Calculated properties

When MgCdW2O6 (Pmn2_1) ((010) plane strained biaxially by -3.6%) is calculated with GGA-PBEsol, the mean biaxial stress (tension positive) is -10.79 GPa.